Task: estimate the rev-vdW-DF2 result for Sn3WO6 (R3).
Answer: magnetization M 0.0 Bohr magnetons per atom